DFT results

Q: What does r2SCAN+rVV10 give for the reaction O-H* + Ta(NtBu)(NEt2)3 → O-Ta(NtBu)(NEt2)2* + HNEt2 (first ligand exchange) on hydroxylated monoclinic ZrO2(001) with 7.5×10¹⁴ cm⁻² bridging OH groups (1.07 nm² slab cell)?
A: The Ta-O internuclear distance across the new bond in the optimized product structure is 2.00 angstrom.

Q: What does r2SCAN+rVV10 give for the reaction O-H* + Ta(NtBu)(NMe2)3 → O-Ta(NtBu)(NMe2)2* + HNMe2 (first ligand exchange) on OH-terminated α-cristobalite SiO2(101) with 4.9 OH nm⁻² as single silanols (periodic cell with a 1.63 nm² cross section)?
A: The post-reaction bond distance R(Ta-O) of the newly formed bond is 1.95 angstrom.